Calculated properties

formula  symmetry  system  theory  result
monoclinic PdPt3Te4  Cm  (010) biaxial strain, ε = +2%  PBE+D3(BJ)  unit-cell parameter a 13.47 Å; cell parameter along the b axis 3.904 Å; cell parameter along the c axis 7.007 Å; mass density 11.00 g/cm^3; nearest-neighbor distance averaged over all atoms 2.608 Å; smallest first-neighbour distance of palladium 2.619 Å
orthorhombic Sc2PCl  Fmmm  at a pressure of 6 GPa  r2SCAN  unit-cell parameter a 6.889 Å; cell parameter along the b axis 7.435 Å; cell parameter along the c axis 11.65 Å; mass density 3.480 g/cm^3; nearest-neighbor distance averaged over all atoms 2.569 Å; smallest first-neighbour distance of chlorine 2.511 Å
rhombohedral Fe3Au3O8  R32  -  PBE  unit-cell parameter a 7.826 Å; cell parameter along the c axis 9.798 Å; mass density 8.498 g/cm^3; nearest-neighbor distance averaged over all atoms 1.911 Å; smallest first-neighbour distance of iron 1.834 Å; largest Fe–ligand distance in the first coordination shell 1.934 Å
monoclinic Sc4InB2N7  Cm  -  PBE  unit-cell parameter a 13.45 Å; cell parameter along the b axis 3.017 Å; cell parameter along the c axis 8.388 Å; mass density 4.150 g/cm^3; nearest-neighbor distance averaged over all atoms 1.869 Å; lattice parameter β (conventional cell) 103.1 degrees